DFT results

Sc7Hf2 in P-31m
functional: DFT (PBEsol)
elastic stiffness constant C33: 113.2 GPa
elastic stiffness constant C44: 23.24 GPa
isotropic Poisson ratio (VRH): 0.299

TaPd5Al4 in P4/mmm
functional: DFT (PBEsol)
elastic stiffness constant C33: 222.6 GPa
elastic stiffness constant C44: 102.5 GPa
isotropic Poisson ratio (VRH): 0.338
polycrystalline longitudinal sound velocity: 5.354 km/s
speed of sound (shear waves, polycrystal): 2.647 km/s
Debye temperature Θ_D from the average sound velocity: 363.6 K

Rh2NiAl3 in P4/mmm
functional: DFT (PBEsol)
elastic stiffness constant C33: 242.2 GPa
elastic stiffness constant C44: 120.7 GPa
isotropic Poisson ratio (VRH): 0.310
polycrystalline longitudinal sound velocity: 6.444 km/s
speed of sound (shear waves, polycrystal): 3.382 km/s
Debye temperature Θ_D from the average sound velocity: 482.8 K

SrMgAl4 in P6/mmm
functional: DFT (PBEsol)
elastic stiffness constant C33: 67.93 GPa
elastic stiffness constant C44: 21.60 GPa
isotropic Poisson ratio (VRH): 0.278
polycrystalline longitudinal sound velocity: 5.303 km/s
speed of sound (shear waves, polycrystal): 2.940 km/s
Debye temperature Θ_D from the average sound velocity: 348.4 K

BaSr2Mg2In2 in R-3m
functional: DFT (PBEsol)
elastic stiffness constant C33: 22.90 GPa
elastic stiffness constant C44: 17.76 GPa
isotropic Poisson ratio (VRH): 0.213
polycrystalline longitudinal sound velocity: 3.330 km/s
speed of sound (shear waves, polycrystal): 2.012 km/s
Debye temperature Θ_D from the average sound velocity: 203.7 K

Zr2Co2Sn in P4/mbm
functional: DFT (PBEsol)
elastic stiffness constant C33: 209.2 GPa
elastic stiffness constant C44: 69.60 GPa
isotropic Poisson ratio (VRH): 0.330
polycrystalline longitudinal sound velocity: 5.256 km/s
speed of sound (shear waves, polycrystal): 2.646 km/s
Debye temperature Θ_D from the average sound velocity: 347.8 K

RbK2NbO4 in I-42m
functional: DFT (PBEsol)
elastic stiffness constant C33: 28.31 GPa
elastic stiffness constant C44: 15.48 GPa
isotropic Poisson ratio (VRH): 0.368
polycrystalline longitudinal sound velocity: 3.746 km/s
speed of sound (shear waves, polycrystal): 1.712 km/s
Debye temperature Θ_D from the average sound velocity: 205.4 K

Y8Ti in I4/mmm
functional: DFT (PBEsol)
elastic stiffness constant C33: 62.52 GPa
elastic stiffness constant C44: 35.45 GPa
isotropic Poisson ratio (VRH): 0.270
polycrystalline longitudinal sound velocity: 4.002 km/s
speed of sound (shear waves, polycrystal): 2.246 km/s
Debye temperature Θ_D from the average sound velocity: 242.5 K

LaRuFeSi2 in I-4m2
functional: DFT (PBEsol)
elastic stiffness constant C33: 169.2 GPa
elastic stiffness constant C44: 79.09 GPa
isotropic Poisson ratio (VRH): 0.262
polycrystalline longitudinal sound velocity: 5.720 km/s
speed of sound (shear waves, polycrystal): 3.247 km/s
Debye temperature Θ_D from the average sound velocity: 421.3 K

Y4InS3 in I4/mmm
functional: DFT (PBEsol)
elastic stiffness constant C33: 211.7 GPa
elastic stiffness constant C44: 30.71 GPa
highest phonon frequency at q = 0 for the cell used in the calculation: 310.6 cm^-1
isotropic Poisson ratio (VRH): 0.257
polycrystalline longitudinal sound velocity: 5.287 km/s
speed of sound (shear waves, polycrystal): 3.024 km/s

HfCo2B2 in I4/mmm
functional: DFT (PBEsol)
elastic stiffness constant C33: 439.1 GPa
elastic stiffness constant C44: 204.1 GPa
isotropic Poisson ratio (VRH): 0.226
polycrystalline longitudinal sound velocity: 6.887 km/s
speed of sound (shear waves, polycrystal): 4.096 km/s
Debye temperature Θ_D from the average sound velocity: 629.0 K

Sc8ZrN6 in R-3
functional: DFT (PBEsol)
elastic stiffness constant C33: 232.3 GPa
elastic stiffness constant C44: 45.66 GPa
isotropic Poisson ratio (VRH): 0.252

HfTa2AlC2 in P63/mmc
functional: HSE06 hybrid DFT
elastic stiffness constant C33: 379.1 GPa
elastic stiffness constant C44: 170.3 GPa
isotropic Poisson ratio (VRH): 0.205

Y4Ag2InGa in R-3m
functional: DFT (PBEsol)
elastic stiffness constant C33: 128.4 GPa
elastic stiffness constant C44: 27.58 GPa
isotropic Poisson ratio (VRH): 0.318
polycrystalline longitudinal sound velocity: 4.119 km/s
speed of sound (shear waves, polycrystal): 2.129 km/s
Debye temperature Θ_D from the average sound velocity: 247.5 K

TiCr6P4 in P-6m2
functional: DFT (PBEsol)
elastic stiffness constant C33: 293.7 GPa
elastic stiffness constant C44: 112.6 GPa
isotropic Poisson ratio (VRH): 0.388

ordered ZnS0.2Se0.8 in I-4
functional: DFT (PBEsol)
elastic stiffness constant C33: 92.53 GPa
elastic stiffness constant C44: 41.05 GPa
isotropic Poisson ratio (VRH): 0.308
polycrystalline longitudinal sound velocity: 4.563 km/s
speed of sound (shear waves, polycrystal): 2.402 km/s
Debye temperature Θ_D from the average sound velocity: 286.5 K

La6Sn3O2 in I4/mmm
functional: DFT (PBEsol)
elastic stiffness constant C33: 117.8 GPa
elastic stiffness constant C44: 27.34 GPa
isotropic Poisson ratio (VRH): 0.294
polycrystalline longitudinal sound velocity: 3.982 km/s
speed of sound (shear waves, polycrystal): 2.150 km/s
Debye temperature Θ_D from the average sound velocity: 235.0 K

ordered YAs0.5Sb0.5 in P63/mmc
functional: DFT (PBEsol)
elastic stiffness constant C33: 130.3 GPa
elastic stiffness constant C44: 63.73 GPa
isotropic Poisson ratio (VRH): 0.252
polycrystalline longitudinal sound velocity: 4.721 km/s
speed of sound (shear waves, polycrystal): 2.717 km/s
Debye temperature Θ_D from the average sound velocity: 301.6 K

ZrRu2Ge2 in I4/mmm
functional: DFT (PBEsol)
elastic stiffness constant C33: 279.3 GPa
elastic stiffness constant C44: 48.32 GPa
isotropic Poisson ratio (VRH): 0.358
polycrystalline longitudinal sound velocity: 5.399 km/s
speed of sound (shear waves, polycrystal): 2.535 km/s
Debye temperature Θ_D from the average sound velocity: 334.7 K

SrZnGe in P-6m2
functional: DFT (PBEsol)
elastic stiffness constant C33: 83.19 GPa
elastic stiffness constant C44: 28.50 GPa
isotropic Poisson ratio (VRH): 0.213
polycrystalline longitudinal sound velocity: 4.372 km/s
speed of sound (shear waves, polycrystal): 2.640 km/s
Debye temperature Θ_D from the average sound velocity: 301.2 K

AuCu2SiS4 in I-42m
functional: DFT (PBEsol)
elastic stiffness constant C33: 110.5 GPa
elastic stiffness constant C44: 35.95 GPa
isotropic Poisson ratio (VRH): 0.365
polycrystalline longitudinal sound velocity: 4.853 km/s
speed of sound (shear waves, polycrystal): 2.234 km/s
Debye temperature Θ_D from the average sound velocity: 285.5 K

hR24-WB3 in R-3m
functional: DFT (PBEsol)
elastic stiffness constant C33: 475.2 GPa
elastic stiffness constant C44: 277.8 GPa
isotropic Poisson ratio (VRH): 0.177
polycrystalline longitudinal sound velocity: 7.978 km/s
speed of sound (shear waves, polycrystal): 4.997 km/s
Debye temperature Θ_D from the average sound velocity: 785.7 K

YNiAl5 in P4/mmm
functional: DFT (PBEsol)
elastic stiffness constant C33: 213.1 GPa
elastic stiffness constant C44: 56.67 GPa
isotropic Poisson ratio (VRH): 0.209

Mo5Ag2 in I4/mmm
functional: DFT (PBEsol)
elastic stiffness constant C33: 174.0 GPa
elastic stiffness constant C44: 92.46 GPa
isotropic Poisson ratio (VRH): 0.360